Task: estimate the r²SCAN + SOC result for MoGe2 (Pnma) (crystal structure from r2SCAN, cell edges b, a, c in order of increasing length).
Answer: ballistic conductance per area (across the (111) plane) 0.0760 ×10¹⁵ S/m²

Q: What does rev-vdW-DF2 give for the reaction Mo(H2O)(NH)* → Mo(NH)* + H2O* on Mo/N-terminated β-Mo2N(001) (remark: this method missed its lab check)?
A: The activation barrier from the adsorbed reactant is 0.57 eV.

Q: What does r²SCAN+rVV10//rev-vdW-DF2 give for H–I bond scission in HI* to give H* and I* on Si-terminated tetragonal MoSi2(112) in the presence of 14.5 preadsorbed O per nm² (in-plane cell area 1.24 nm²) (remark: the same calculation in rev-vdW-DF2 missed its lab check on clean surfaces' barriers; the surface itself rearranges; the layer has a lower arrangement that the search missed; may include a further rebuilding of the surface)?
A: The activation barrier from the adsorbed reactant is 0.15 eV.

Task: estimate the r²SCAN+rVV10 result for the reaction Si-H* + HfCl4 → Si-Cl* + HfHCl3 at a full inhibitor layer of butylphosphonic acid (bound by BuPO3H2 + H* → PC4H10O3* + H2; 5.1 per nm²), less one molecule per cell, on silicon (100) surface, 2×1 dimer reconstruction, with one hydrogen atom on each dimer atom (A = 1.18 nm² per cell).
Answer: reacting Si-Cl distance at the transition state 2.19 Å, reacting Hf-H distance at the transition state 2.02 Å, reacting Si-H distance at the transition state 1.97 Å and reacting Hf-Cl distance at the transition state 2.73 Å

Q: What does ωB97M-V//ωB97X-D3(BJ) give for the gas-phase release of a singly charged fluorine cation from ReOF3⁺ to form ReOF2 (remark: not checked against measurements)?
A: The dissociation energy at 0 K is 11.71 eV.

Task: estimate the r2SCAN result for substitutional tin on the nitrogen site in Ti2N (P4_2/mnm) (remark: not checked against measurements).
Answer: solution energy (against bulk Sn and N2) 9.63 eV

Q: What does r²SCAN+rVV10 give for monolayer WS2 with an adsorbed Ti_2 cluster (remark: this method missed its lab check; reactions weren't searched for, so a lower one may exist)?
A: The energy of a form that breaks surface bonds, relative to the lowest intact form is -3.23 eV.

Q: What does DLPNO-CCSD(T)/CBS//B3LYP-D4 plus ωB97M-V/SMD solvation give for the aqueous-phase Ge–Ge cleavage reaction of GeH2(GeH3)-GeH3 (a cluster model for Ge) with F⁻ (3 extra explicit H2O, [etchant] = 1 M, direct route, no adduct) (remark: this method missed its lab check; the change with temperature is unreliable; ωB97M-V's barriers for Ge and SiGe are far above those from measured etch rates)?
A: The log10 of the Eyring rate per bond in s⁻¹ (80 °C, 1 mol/L of etchant) is -15.0.

Q: What does HSE06-D3(BJ) on r²SCAN+rVV10 geometries give for a heterostructure of GaSe-type monolayer AlTe on polar monolayer α-In2Se3 (1×1 on 1×1 cells, the polar layer strained to fit, as the polar layer's dipole switches from away from GaSe-type AlTe to toward it) (remark: not checked against measurements)?
A: The change in energy is 1.79 meV/Å² and the change in the electrostatic potential step (vacuum above minus below) is 2.584 V.

Q: What does rev-vdW-DF2 give for Al(hfac)(CH3) adsorbed on Ru(0001) (hfac: hexafluoroacetylacetonate) (remark: this method missed its lab check)?
A: The formation energy (against Al(s), CH4(g), H2O(g), HF(g) and H2(g)) is 5.57 eV.

Q: What does a collision-limit estimate on ωB97M(2)//PBE0-D3(BJ) give for the gas-phase reaction PtCl2(PMe3)2 → PtCl(PMe3)2 + Cl (remark: not checked against measurements)?
A: The log10 of an upper bound on the high-pressure rate constant in s⁻¹ (200 °C) is -25.8, the log10 of an upper bound on the high-pressure rate constant in s⁻¹ (300 °C) is -18.2 and the log10 of an upper bound on the high-pressure rate constant in s⁻¹ (400 °C) is -12.9.

Task: estimate the PBEsol on HSE06 geometries result for substitutional arsenic on the silicon site complexed with substitutional fluorine on the oxygen site in alpha-quartz SiO2 (charge +1, spin 1/2, about C1 symmetry, nucleus: O with 2 Si at 1.64 Å, 2.59 Å from the atom with the most spin) (remark: this charge is never the stable one; the sign means little, as η is near 1).
Answer: quadrupole coupling eQVzz/h of ¹⁷O -4.34 MHz